DFT results

| formula | case | method | remark | result |
|---|---|---|---|---|
| hydroxylated (010) surface of β-Ga₂O₃ with terminal and bridging OH densities of 5.8 and 5.8 nm⁻², respectively | reaction O-H* + In(NMe2)3 → O-In(NMe2)2* + HNMe2 (first ligand exchange), 1.37 nm² surface cell | transition-state theory on r²SCAN+rVV10 | this method missed its lab check on barriers; a barrierless path may exist; a more strongly bound state lies off this path | log10 of the surface reaction rate constant in s⁻¹, starting from the adsorbed state, at 100 °C 10.1; log10 of the surface reaction rate constant in s⁻¹, starting from the adsorbed state, at 200 °C 10.8; log10 of the surface reaction rate constant in s⁻¹, starting from the adsorbed state, at 300 °C 11.3; log10 of the surface reaction rate constant in s⁻¹, starting from the adsorbed state, at 400 °C 11.6 |
| Si(110), with one H on each top Si atom | etch step (*Si)(*SiH)2SiF + HF(g) + NH3(g) → (*SiH)2SiF2 + *SiH + NH3(g) (HF breaking the Si-Si back bond, with NH3 as the proton's relay), 1.25 nm² cell | transition-state theory on HSE06-D3(BJ)//r²SCAN+rVV10 | r2SCAN+rVV10 missed its lab check on barriers; the saddle may be that of another motion; this method's largest rise lies between other states | log10 k (k in s⁻¹, reaction from the adsorbed state, 25 °C) -9.8; log10 k (k in s⁻¹, reaction from the adsorbed state, 250 °C) -1.0; log10 k (k in s⁻¹, reaction from the adsorbed state, 600 °C) 3.6 |